DFT results

tantalum(V) oxide (Ta2O5) [Cmmm, No. 65], (110) slab, 11.0 Å slab
functional: PBE
electron affinity: 4.17 eV
experimental value: Ta2O5 (phase not stated): electron affinity = 3.2 eV

MoS2, sheet
functional: PBEsol
electron affinity: 4.18 eV

TiSiC2 [P63mc, No. 186], (10-10) slab, 11.2 Å slab
functional: PBE
electron affinity: 4.30 eV

Cd2AsBr [P3m1], (11-20) surface, 6.7 Å film
functional: PBE+D3(BJ)
electron affinity: 3.95 eV

Ga2AsSb, (11-20) slab, thickness ≈ 8 Å, indexed as {110} in the underlying cubic cell
functional: PBEsol+D3(BJ)
electron affinity: 3.85 eV

bismuth antimonide (BiSb) [R3m, No. 160], (11-20) slab, 8.8 Å slab
functional: HSE06
electron affinity: 4.18 eV

BiSbSe3, ultrathin sheet
functional: HSE06@PBE
electron affinity: 4.76 eV

SrIn2P2 [P63/mmc], (11-20) surface, 4.1 Å film
functional: PBEsol
electron affinity: 3.09 eV